First-principles data

Crystal & Space group & Functional & Remark & Result \\
\hline
NaBC & P63/mmc & r²SCAN & - & lattice contribution to the thermal conductivity along a at 300 K (Boltzmann transport, r2SCAN functional) 114.59 W m-1 K-1; phonon thermal conductivity along b at 300 K from r²SCAN Boltzmann transport calculations 114.59 W m-1 K-1; c-axis κ_lat at 300 K from first-principles Boltzmann transport (r²SCAN) 26.53 W m-1 K-1; cutoff MFP giving half of the total lattice thermal conductivity at 300 K by the BTE with the r2SCAN meta-GGA 52.2 nm; isotopically pure average lattice thermal conductivity at 300 K (r2SCAN, BTE) 95.36 W m-1 K-1; four-phonon scattering fraction for heat-carrying modes at 300 K from the Boltzmann transport equation with r2SCAN 10.0 % \\
Ca2AsI & R-3m & r2SCAN+rVV10 & - & lattice contribution to the thermal conductivity along a at 300 K (Boltzmann transport, r2SCAN functional) 2.88 W m-1 K-1; phonon thermal conductivity along b at 300 K from r²SCAN Boltzmann transport calculations 2.88 W m-1 K-1; c-axis κ_lat at 300 K from first-principles Boltzmann transport (r²SCAN) 1.61 W m-1 K-1; cutoff MFP giving half of the total lattice thermal conductivity at 300 K by the BTE with the r2SCAN meta-GGA 11.1 nm; isotopically pure average lattice thermal conductivity at 300 K (r2SCAN, BTE) 2.46 W m-1 K-1; four-phonon scattering fraction for heat-carrying modes at 300 K from the Boltzmann transport equation with r2SCAN 13.3 % \\
SnHgCu2Te3Se & Cm & r²SCAN & without scattering by electrons & lattice contribution to the thermal conductivity along a at 300 K (Boltzmann transport, r2SCAN functional) 2.22 W m-1 K-1; phonon thermal conductivity along b at 300 K from r²SCAN Boltzmann transport calculations 2.17 W m-1 K-1; c-axis κ_lat at 300 K from first-principles Boltzmann transport (r²SCAN) 1.88 W m-1 K-1; isotopically pure average lattice thermal conductivity at 300 K (r2SCAN, BTE) 2.03 W m-1 K-1; r2SCAN Boltzmann-transport lattice thermal conductivity κl along the best-conducting direction at 300 K 2.22 W m-1 K-1 \\
InCu2BSe4 & I-4 & r²SCAN & - & lattice contribution to the thermal conductivity along a at 300 K (Boltzmann transport, r2SCAN functional) 3.34 W m-1 K-1; phonon thermal conductivity along b at 300 K from r²SCAN Boltzmann transport calculations 3.34 W m-1 K-1; c-axis κ_lat at 300 K from first-principles Boltzmann transport (r²SCAN) 3.23 W m-1 K-1; cutoff MFP giving half of the total lattice thermal conductivity at 300 K by the BTE with the r2SCAN meta-GGA 70.4 nm; isotopically pure average lattice thermal conductivity at 300 K (r2SCAN, BTE) 3.37 W m-1 K-1; four-phonon scattering fraction for heat-carrying modes at 300 K from the Boltzmann transport equation with r2SCAN 11.2 % \\
Al2C3N6 & R-3c & r²SCAN & - & lattice contribution to the thermal conductivity along a at 300 K (Boltzmann transport, r2SCAN functional) 12.83 W m-1 K-1; phonon thermal conductivity along b at 300 K from r²SCAN Boltzmann transport calculations 12.83 W m-1 K-1; c-axis κ_lat at 300 K from first-principles Boltzmann transport (r²SCAN) 19.02 W m-1 K-1; cutoff MFP giving half of the total lattice thermal conductivity at 300 K by the BTE with the r2SCAN meta-GGA 30.7 nm; isotopically pure average lattice thermal conductivity at 300 K (r2SCAN, BTE) 14.90 W m-1 K-1; four-phonon scattering fraction for heat-carrying modes at 300 K from the Boltzmann transport equation with r2SCAN 14.2 % \\
Rh2Sn3S3 & R-3 & r²SCAN & - & lattice contribution to the thermal conductivity along a at 300 K (Boltzmann transport, r2SCAN functional) 8.40 W m-1 K-1; phonon thermal conductivity along b at 300 K from r²SCAN Boltzmann transport calculations 8.40 W m-1 K-1; c-axis κ_lat at 300 K from first-principles Boltzmann transport (r²SCAN) 9.50 W m-1 K-1; cutoff MFP giving half of the total lattice thermal conductivity at 300 K by the BTE with the r2SCAN meta-GGA 195.0 nm; isotopically pure average lattice thermal conductivity at 300 K (r2SCAN, BTE) 8.91 W m-1 K-1; four-phonon scattering fraction for heat-carrying modes at 300 K from the Boltzmann transport equation with r2SCAN 3.0 % \\
BaZn2(PO4)2 & P21/c & r²SCAN & - & lattice contribution to the thermal conductivity along a at 300 K (Boltzmann transport, r2SCAN functional) 1.16 W m-1 K-1; phonon thermal conductivity along b at 300 K from r²SCAN Boltzmann transport calculations 1.01 W m-1 K-1; c-axis κ_lat at 300 K from first-principles Boltzmann transport (r²SCAN) 1.21 W m-1 K-1; cutoff MFP giving half of the total lattice thermal conductivity at 300 K by the BTE with the r2SCAN meta-GGA 17.6 nm; isotopically pure average lattice thermal conductivity at 300 K (r2SCAN, BTE) 1.12 W m-1 K-1; four-phonon scattering fraction for heat-carrying modes at 300 K from the Boltzmann transport equation with r2SCAN 33.2 % \\
Be2SnGeP4 & I-4 & r²SCAN & - & lattice contribution to the thermal conductivity along a at 300 K (Boltzmann transport, r2SCAN functional) 41.29 W m-1 K-1; phonon thermal conductivity along b at 300 K from r²SCAN Boltzmann transport calculations 41.29 W m-1 K-1; c-axis κ_lat at 300 K from first-principles Boltzmann transport (r²SCAN) 35.73 W m-1 K-1; cutoff MFP giving half of the total lattice thermal conductivity at 300 K by the BTE with the r2SCAN meta-GGA 417.3 nm; isotopically pure average lattice thermal conductivity at 300 K (r2SCAN, BTE) 46.92 W m-1 K-1; four-phonon scattering fraction for heat-carrying modes at 300 K from the Boltzmann transport equation with r2SCAN 5.4 % \\
PrAsO4 & I41/amd & r²SCAN & - & lattice contribution to the thermal conductivity along a at 300 K (Boltzmann transport, r2SCAN functional) 9.89 W m-1 K-1; phonon thermal conductivity along b at 300 K from r²SCAN Boltzmann transport calculations 9.89 W m-1 K-1; c-axis κ_lat at 300 K from first-principles Boltzmann transport (r²SCAN) 14.35 W m-1 K-1; cutoff MFP giving half of the total lattice thermal conductivity at 300 K by the BTE with the r2SCAN meta-GGA 43.5 nm; isotopically pure average lattice thermal conductivity at 300 K (r2SCAN, BTE) 11.39 W m-1 K-1; four-phonon scattering fraction for heat-carrying modes at 300 K from the Boltzmann transport equation with r2SCAN 6.0 % \\
Be2TeS & I-42d & r²SCAN & - & lattice contribution to the thermal conductivity along a at 300 K (Boltzmann transport, r2SCAN functional) 30.74 W m-1 K-1; phonon thermal conductivity along b at 300 K from r²SCAN Boltzmann transport calculations 30.74 W m-1 K-1; c-axis κ_lat at 300 K from first-principles Boltzmann transport (r²SCAN) 34.61 W m-1 K-1; cutoff MFP giving half of the total lattice thermal conductivity at 300 K by the BTE with the r2SCAN meta-GGA 359.7 nm; isotopically pure average lattice thermal conductivity at 300 K (r2SCAN, BTE) 36.94 W m-1 K-1; four-phonon scattering fraction for heat-carrying modes at 300 K from the Boltzmann transport equation with r2SCAN 3.3 % \\
double perovskite InBa2SbO6 & - & r²SCAN & - & lattice contribution to the thermal conductivity along a at 300 K (Boltzmann transport, r2SCAN functional) 5.27 W m-1 K-1; phonon thermal conductivity along b at 300 K from r²SCAN Boltzmann transport calculations 5.27 W m-1 K-1; c-axis κ_lat at 300 K from first-principles Boltzmann transport (r²SCAN) 5.27 W m-1 K-1; cutoff MFP giving half of the total lattice thermal conductivity at 300 K by the BTE with the r2SCAN meta-GGA 9.9 nm; isotopically pure average lattice thermal conductivity at 300 K (r2SCAN, BTE) 5.28 W m-1 K-1; four-phonon scattering fraction for heat-carrying modes at 300 K from the Boltzmann transport equation with r2SCAN 19.0 % \\
LaPN2 & C2/c & r²SCAN & - & lattice contribution to the thermal conductivity along a at 300 K (Boltzmann transport, r2SCAN functional) 5.27 W m-1 K-1; phonon thermal conductivity along b at 300 K from r²SCAN Boltzmann transport calculations 4.25 W m-1 K-1; c-axis κ_lat at 300 K from first-principles Boltzmann transport (r²SCAN) 5.92 W m-1 K-1; cutoff MFP giving half of the total lattice thermal conductivity at 300 K by the BTE with the r2SCAN meta-GGA 26.6 nm; isotopically pure average lattice thermal conductivity at 300 K (r2SCAN, BTE) 4.88 W m-1 K-1; four-phonon scattering fraction for heat-carrying modes at 300 K from the Boltzmann transport equation with r2SCAN 20.6 % \\